Simulation summary

compound; case; theory; remark; result
bare Mo(110); "reaction MoOCl4 → MoOCl3* + Cl* at a full inhibitor layer of acetylacetone (enol) (bound by Hacac → C5H7O2* + ½ H2; 3.3 per nm²), 1.54 nm² cell, gas at 10 Pa"; transition-state theory on rev-vdW-DF2//r2SCAN+rVV10; "not checked against measurements; a product has no bond to the surface, and might desorb; an unconfirmed saddle; each molecule is taken to wait as the bound ion; the adsorbed precursor is ionized, so this holds only at about one per cell; the product can fall back, so it assumes a further step that takes 1 s; with estimated vibrations"; "log10 of the net rate per site in s⁻¹, ignoring competing reactions (250 °C) -4.3; log10 of the net rate per site in s⁻¹, ignoring competing reactions (400 °C) -4.5; log10 of the net rate per site in s⁻¹, ignoring competing reactions (550 °C) -6.1"
gas-phase dissociative ionization e⁻ + AsH2(NHtBu) → AsH(NHtBu)⁺ + H + 2 e⁻; -; CCSD(T)//ωB97X-D3(BJ); not checked against measurements; thermochemical threshold energy at 0 K 9.53 eV